Calculated properties

[r²SCAN-D4//ωB97X-D3(BJ)] the gas-phase dissociative ionization e⁻ + SiMe3 → SiMe2⁺ + CH3 + 2 e⁻ (remark: not checked against measurements): thermochemical threshold energy at 0 K = 10.28 eV
[r2SCAN] amorphous form of InGaZnO4, O atom (bonded to 1 In and 3 Zn; 3.85 Å from the defect) at interstitial H (charge -1; as a hydroxyl; nearest metals Zn at 2.4 Å, Ga at 2.4 Å, Zn at 2.5 Å, In at 2.7 Å and In at 2.8 Å) (remark: such values missed their lab check; a learned potential made the glass; metals trap two of the electrons, and in HSE06 such forms are almost never as stable as charge +1): quadrupole coupling C_Q of ¹⁷O = -1.42 MHz, field-gradient asymmetry η = 0.82
[scalar-relativistic r²SCAN] isolated neutral Be–Ti diatomic system, most stable electronic state found: highest occupied orbital energy (0.7 Å apart) = -5.41 eV, highest occupied orbital energy (0.8 Å apart) = -5.13 eV, highest occupied orbital energy (0.9 Å apart) = -4.91 eV, highest occupied orbital energy (1 Å apart) = -4.78 eV, highest occupied orbital energy (1.1 Å apart) = -4.73 eV, highest occupied orbital energy (1.2 Å apart) = -4.75 eV
[r2SCAN] amorphous In-Ga oxide (In:Ga = 1:1), O atom (bonded to 2 In and 1 Ga; 3.50 Å from the defect) at interstitial H (charge -1; as H on metal; nearest metals In at 1.9 Å, In at 2.0 Å, Ga at 2.6 Å, In at 2.9 Å and Ga at 3.4 Å) (remark: not checked against measurements; a learned potential made the glass; usually not the lowest form at this charge; includes a lasting rearrangement of the glass; without the cell's charged background, about 0.2 eV higher per unit of positive charge; with the core hole its sign may differ): initial-state O 1s binding-energy shift (relative to its element's mean in the defect-free film) = 0.10 eV, initial-state O 1s binding-energy shift (relative to the same atom without the defect) = -0.09 eV
[ωB97M-V//r²SCAN+rVV10] SiHMe3 adsorbed on bare AlN(10-10), molecular adsorbate, areal density 1.08 nm⁻² (remark: not checked against measurements; at best metastable, as a reacted form is lower in r2SCAN+rVV10): adsorption energy (negative if bound) = -1.08 eV
[RPBE] orthorhombic calcium monosilicide [Cmcm, orthorhombic], vacancy on the Ca sublattice (remark: the same calculation in r2SCAN missed its lab check on diffusion in compounds): migration barrier (along a) = 1.17 eV, activation energy of diffusion, formation plus migration (along a, stoichiometric crystal at 300 °C) = 2.40 eV, migration barrier (along b) = 1.17 eV, activation energy of diffusion, formation plus migration (along b, stoichiometric crystal at 300 °C) = 2.40 eV, migration barrier (along c) = 1.11 eV, activation energy of diffusion, formation plus migration (along c, stoichiometric crystal at 300 °C) = 2.34 eV
[r2SCAN] O vacancy near the interface of monoclinic HfO2(001) on amorphous SiO2, in monoclinic HfO2, 3.5 Å from interface 2, at a 3-Hf coordinated site (remark: one site in one model; the same calculation in HSE06 missed its lab check): effective correlation energy U (charge -1) = 0.09 eV
[r2SCAN] amorphous phase of In-Ga-Zn-O with 3:1:2 cation stoichiometry, O atom (bonded to 4 Zn; 3.40 Å from the defect) at an O vacancy (charge +2; the missing O was bonded to 2 In and 2 Zn; nearest metals Zn at 2.1 Å, In at 2.4 Å, In at 2.5 Å, Zn at 2.5 Å and In at 3.2 Å) (remark: such values missed their lab check; a learned potential made the glass): quadrupole coupling C_Q of ¹⁷O = -2.40 MHz, field-gradient asymmetry η = 0.84
[r2SCAN] F on O's site in amorphous In-Ga oxide (In:Ga = 1:5), charge +1, as a fluoride ion, with F bonded to Ga at 1.93 Å, Ga at 2.08 Å, Ga at 2.11 Å (remark: a learned potential made the glass): highest harmonic wavenumber of the defect's atoms, with the host held = 472 cm-1, Bader charge of that F = -0.79 e
[r²SCAN ΔSCF] a-InGaO (In:Ga = 1:2), hydroxyl's O at interstitial H (charge -1; with two electrons trapped on metals) (remark: a learned potential made the glass; some sites may ionize in a larger cell; most sites include a lasting rearrangement of the glass; most sites are probably less stable than at charge +1): scatter (1σ) of the core-level O 1s binding-energy shift (over 8 sites) = 0.49 eV
[ωB97M(2)//PBE0-D3(BJ)] gas-phase reaction WO2Br2 + NH3 → WO2Br(NH2) + HBr (remark: not checked against measurements; the barrier from the reactants' complex may be much higher): activation enthalpy at 298 K (one step, from separated reactants) = 71.6 kJ/mol
[ωB97M-V//r²SCAN+rVV10 with a CCSD(T) cluster correction] silanol-terminated SiO2(101) in the α-cristobalite structure, αOH = 4.9 OH/nm² (single silanols only), reaction O-SiH3* + H2O2 → O-SiH2(OOH)* + H2 (co-reactant's ligand exchange; following O-H* + SiH3(NiPr2) → O-SiH3* + HNiPr2; the grafted Si is bonded to one O of the surface), 1.63 nm² supercell (remark: not checked against measurements): adsorption energy before reaction (negative if bound) = -0.65 eV, reaction energy (from the separated reactants to the separated products) = -0.97 eV, reaction energy (from the separated reactants to the adsorbed products, before desorption) = -1.06 eV, desorption energy of the gaseous product = 0.10 eV
[optB88-vdW//rev-vdW-DF2] reaction Mo(Cp)* + O* → Mo(cyclo[CCHCHCHCH])* + OH* on Mo(321) (remark: this method puts whole depositions too far uphill): reaction energy (each species adsorbed separately) = 0.23 eV
[LDA] Pca2₁ HfO2 with 25% Ce on the cation sites, unstressed, disorder represented by a single Hf24Ce8O64 quasirandom cell (remark: not checked against measurements): Hill bulk modulus = 232 GPa, Hill shear modulus = 97 GPa
[ωB97X-D3(BJ)] gaseous WCl5(SMe2)⁻, triplet, anion of: pentachloro(dimethyl sulfide)tungsten: largest Cl-W-S angle = 180 degrees
[binary-encounter-Bethe (BEB) theory on Hartree-Fock orbitals with an ωB97M-V threshold] gaseous WF5(OtBu), name: (tert-butoxo)pentafluorotungsten (remark: not checked against measurements; Hartree-Fock's electronic state may differ from DFT's): electron-impact ionization rate coefficient (Maxwellian electrons, kT = 2 eV) = 8.8e-17 m³/s, electron-impact ionization rate coefficient (Maxwellian electrons, kT = 3 eV) = 1.1e-15 m³/s, electron-impact ionization rate coefficient (Maxwellian electrons, kT = 5 eV) = 1.1e-14 m³/s, electron-impact ionization rate coefficient (Maxwellian electrons, kT = 10 eV) = 8.3e-14 m³/s
[transition-state theory on HSE06-D3(BJ)//r²SCAN+rVV10] amorphous Al2O3 surface with an OH density of 7.2 nm⁻², reaction SiMe3(OMe) → SiMe3* + OMe* (SiMe3(OMe) = methoxytrimethylsilane), 1.11 nm² supercell, gas pressure 10 Pa (remark: r2SCAN+rVV10 missed its lab check on sticking probabilities; one patch of a glass that a learned potential made; the slab has a lower form; with estimated vibrations): log10 of the rate constant of the reaction from the adsorbed state in s⁻¹ (250 °C) = 2.2
[transition-state theory on r²SCAN+rVV10] amorphous HfO2 surface with an OH density of 6.7 nm⁻², reaction O-H* + Hf(MeCp)2Me(OMe) → O-Hf(MeCp)2(OMe)* + CH4 (Hf(MeCp)2Me(OMe) = methoxo(methyl)bis(methylcyclopentadienyl)hafnium) at a full inhibitor layer of acetic acid (bound by AcOH + OH* → C2H3O2* + H2O; 6.7 per nm²), less one molecule per cell,, 1.19 nm² supercell, gas pressure 10 Pa (remark: not checked against measurements; a lower path may exist; a spectator ligand has slipped on or left its metal; a surface atom is drawn up, over an unknown barrier; an unconfirmed saddle; one patch of a glass that a learned potential made; with estimated vibrations): log10 of the net rate per site in s⁻¹, ignoring competing reactions (150 °C) = -16.4, log10 of the net rate per site in s⁻¹, ignoring competing reactions (250 °C) = -14.2, log10 of the net rate per site in s⁻¹, ignoring competing reactions (350 °C) = -12.7
[transition-state theory on r²SCAN+rVV10] Cu2O(100) model of the Cu native oxide, with 5.6 bridging OH sites per nm², reaction Ru(tmm)(CO)3 → Ru(tmm)(CO)2* + CO (Ru(tmm)(CO)3 = tricarbonyl(trimethylenemethane)ruthenium) at a full inhibitor layer of butylphosphonic acid (bound by BuPO3H2 + OH* → PC4H10O3* + H2O; 5.6 per nm²), less one molecule per cell,, 1.43 nm² supercell, gas pressure 10 Pa (remark: not checked against measurements; a structure isn't fully relaxed; a surface atom is drawn up, over an unknown barrier; from a constrained structure, not a true saddle; the reference layer relaxed to a lower form; with estimated vibrations): Arrhenius activation energy of the reaction from the adsorbed state (250 °C) = 3.53 eV, log10 of the prefactor of the reaction from the adsorbed state in s⁻¹ (250 °C) = 12.4, log10 of the rate constant of the reaction from the adsorbed state in s⁻¹ (250 °C) = -21.7, log10 of the reaction probability per collision (250 °C) = -34.3
[r²SCAN+rVV10] ferroelectric orthorhombic (Pca2_1) HfO2 with 1.56% uncompensated oxygen vacancies (per O site), (111) film at +2% biaxial strain, Hf32O63 cell, uniform polarization reversal with the polar and spacer layers swapping roles (remark: not checked against measurements): energy of the reversed state relative to the start, with the dopants left in place = 8.8 meV per formula unit, spontaneous polarization (half the charge switched along c) = 49.2 μC/cm², spontaneous polarization (normal to the film) = 28.1 μC/cm²
[PBEsol ΔSCF on r²SCAN+rVV10 geometries] (2×1)-reconstructed Si(100) surface with each dimer atom capped by one H, I atom (in H2ISi; bonded to Si) of the adsorbed product of the step Si-H* + SiH2I2 → Si-SiH2I* + HI, surface coverage 0.85 nm⁻² (remark: its lab check passed, but had no case like this; the product may have lower forms): core-level I 3d5/2 binding energy (from the vacuum level of the adsorbate-free surface, calibrated to one measured line) = 624.78 eV
[LAK + Boltzmann transport with a constant mean free path] cubic InMgLi2 [Fm-3m, cubic], r²SCAN geometry (remark: not checked against measurements): transverse orbital magnetoresistance Δρ/ρ (averaged over three axes, with field times mean free path at 100 T nm) = 0.73 %, transverse orbital magnetoresistance Δρ/ρ (averaged over three axes, with field times mean free path at 1000 T nm) = 28 %, longitudinal orbital magnetoresistance Δρ/ρ (averaged over three axes, with field times mean free path at 100 T nm) = 0.36 %, longitudinal orbital magnetoresistance Δρ/ρ (averaged over three axes, with field times mean free path at 1000 T nm) = 15 %
[r²SCAN on r²SCAN+rVV10 geometries] surface-hydroxylated m-ZrO2(-111) (4.5 OH_br/nm²), O atom (in CH3O3S; bonded to S; accepting an H bond from O) of reacted MeSO3H (split into CH3O3S (on Zr) and H (on O)), surface coverage 0.75 nm⁻² (remark: other products may be lower): Bader charge of O (ground state) = -1.34 e, Bader charge of O (with the core hole, counting its charge) = -0.74 e, adsorbate's gain of Bader electrons with the core hole (which overstates the charge transfer) = 0.14
[HSE06-D3//r²SCAN+rVV10] H2S on β-Si3N4(0001) with surface coverages of 6.0 OH/nm² and 6.0 NH/nm², molecular adsorbate, areal density 0.67 nm⁻² (remark: not checked against measurements; the surface is metastable, as it has a lower form): adsorption energy (negative if bound) = -0.37 eV
[HSE06 (partly with r²SCAN force constants) + T-matrix and Boltzmann transport] cubic diamond (carbon), substitutional F, defect charge -1, spin moment 2 μB, phonon-electron scattering not included (remark: the same calculation in r2SCAN missed its lab check on dopants that give free carriers; leaves out scattering by the defect's spin or reorientation; from a small supercell, whose images affect the defect strongly): threshold defect concentration (lowering the lattice thermal conductivity at 300 K by 10%) = 1.6e+18 cm⁻³, threshold defect concentration (lowering the lattice thermal conductivity at 300 K by 50%) = 2.2e+19 cm⁻³
[rev-vdW-DF2] CH3N(C)CH2CH on Al/Co-terminated CoAl(110) (remark: the program warned about an electronic state): shortest bond from adsorbate C to surface Co = 1.82 Å, shortest bond from adsorbate C to surface Al = 2.44 Å, shortest bond from adsorbate H to surface Co = 1.65 Å, longest C-N bond length within the adsorbate = 1.47 Å, C-C bond length within the adsorbate = 1.52 Å, C-H bond length within the adsorbate = 1.21 Å
[DD-PBE0] substitutional Cl on the O site in amorphous In-Zn-O (In:Zn = 1:5), O site originally coordinated by three Zn at 1.96, 1.98 and 2.00 Å and one In at 2.23 Å (remark: a learned potential made the glass; not checked against measurements; one site in one model): reaction energy of filling the O vacancy (negative if favourable) (from ½Cl2, charge 0 when empty and +1 when filled, Fermi level at the conduction band minimum) = -1.81 eV, reaction energy of filling the O vacancy (negative if favourable) (from ½Cl2, charge +2 when empty and +1 when filled, Fermi level at the conduction band minimum) = -2.63 eV
[rev-vdW-DF2] conversion of IrCl(CO)3* + Al* to Ir(CO)3* + AlCl* over IrAl(110) with a mixed Al–Ir termination (remark: this method puts whole depositions too far uphill): reaction energy (each species adsorbed separately) = -1.62 eV
[RPBE] hexagonal Al3Zr4 [P6/mmm, hexagonal], vacancy on the Zr sublattice (remark: the same calculation in r2SCAN missed its lab check on diffusion in compounds): effective formation energy (stoichiometric crystal at 300 °C) = 2.04 eV
[ωB97M-V//ωB97X-D3(BJ)] gas-phase dissociation AlCl(OH2)⁻ (in loosely held pieces) → Al(OH2)⁻ (rearranged) + Cl (remark: not checked against measurements): dissociation energy at 0 K = 2.57 eV
[CCSD(T)//ωB97X-D3(BJ)] gas-phase dissociation AlH3(NHMe2) → AlH3 + HNMe2 (remark: not checked against measurements): bond dissociation energy at 0 K = 1.39 eV
[PBEsol] 180° wall with an (010) wall plane in the polar o-phase (Pca2_1) of Hf0.5Zr0.5O2, with the tetragonal pattern reversed and the polar layers shifted by half a cell, cations ordered in planes that alternate along c, at -3% biaxial strain across the polar axis (remark: not checked against measurements; the cell's two walls differ): wall energy = 236.3 mJ/m², barrier for the whole wall to move one step (with oxygen staying in its cation tetrahedron) = 290.3 mJ/m²